Simulation summary

[r2SCAN meta-GGA] MnFeAl4 in P4/mmm: volume = 13.3 Å³/atom